Computed values

Within DFT-r2SCAN, the SrLaCo (001) surface (space group Cmcm) (d_slab = 5.9 Å) is found to have a DOS within ~0.2 eV of EF of 1.222 states/eV per atom.
Within DFT-r2SCAN, LaCuGa₃ (space group I4mm) is found to have a DOS within ~0.2 eV of EF of 0.298 states/eV per atom.
Within DFT-HSE06, Hf₄C₂AsS (space group P-6m2) is found to have a DOS within ~0.2 eV of EF of 0.282 states/eV per atom.
A neutral cobalt vacancy defect in Co₂PdAl₃ (space group P4/mmm) (24-atom supercell, referenced to the pure elements) was studied in DFT-r2SCAN, where its formation energy E_f equals 1.35 eV.
Within DFT-HSE06, TiPdGe (space group F-43m) is found to have a theoretical largest eigenvalue gap in the neighborhood of the Fermi level of 0.979 eV and a theoretical HOMO-LUMO gap of 0.979 eV.
A neutral O interstitial in YAgPd6O8 (space group Pm-3) (32-atom cell, from the pure elements) was studied in DFT-r2SCAN, where its formation energy E_f equals 2.64 eV.
Within DFT-r2SCAN, the Li₂CeN₂ (10-11) surface (space group P-3m1) (d_slab = 8.0 Å) is found to have a theoretical smallest valence-to-conduction band gap at the same k-point of 1.548 eV.
Within RPA@r²SCAN, Mg₄SeO₃ (space group Pm-3m) (remark: doubtful: the cell and its end members may not have kept one structure) is found to have an E_mix (ref. MgO and MgSe, both Fm-3m) of 550.7 meV atom⁻¹.
Within DFT-r2SCAN, a neutral hafnium vacancy defect in HfNbCSn (space group P-3m1) (32-site supercell) is found to have a DOS within ~0.4 eV of EF of 0.367 states/eV per atom.
A gallium-on-copper substitution (site 2 of 2) in famatinite Cu₃SbS₄ (space group I-42m) (substituted fraction x = 1/12) was studied in DFT-HSE06 (remark: doubtful: it includes the strain energy of another functional's geometry), where its energy of substitution equals 0.54 eV.
A tin-on-indium substitution in InGeTe (space group R-3m) (substituted fraction x = 1/8) was studied in HSE06+D3(BJ), where its energy of substitution equals 1.08 eV.
Within DFT-PBEsol, a neutral bromine vacancy defect (site 2 of 2) in Na₂AgSbBr₆ (space group R3) (30-site supercell) (remark: doubtful) is found to have a theoretical largest eigenvalue gap in the neighborhood of the Fermi level of 0.858 eV.
the Au₆CuIn₂ (110) surface (space group P4₂/mnm) (d_slab = 12.5 Å) was studied in DFT-HSE06, where its DOS within ~0.2 eV of EF equals 0.279 states/eV per atom.
ordered Rb₀.₅K₀.₅PtO₂ (space group Amm2) was studied in DFT-PBEsol (remark: without LO-TO splitting), where its highest phonon wavenumber at q = 0 (without LO–TO splitting) equals 630 1/cm.
Within DFT-r2SCAN, ordered CuIn₀.₅Al₀.₅Te₂ (space group I-42m) is found to have an incompressibility of 53 GPa.
A neutral Al vacancy in Sc4PdZnAl2 (space group R-3m) (32-atom cell, from the pure elements) was studied in DFT-HSE06 (remark: doubtful: it includes the strain energy of another functional's geometry), where its formation energy E_f equals 1.57 eV.